Crystal; Case; Theory; Remark; U_eff = E(q+1) + E(q−1) − 2E(q) at q = +1 [eV]
S_C defect near the polar-face SiO₂/4H-SiC interface; site bound to 4 Si in 4H-SiC, 1.2 Å from interface 1, where its (0001) silicon face meets SiO₂; TASK; "one site in one model; the same calculation in HSE06 missed its lab check"; -0.07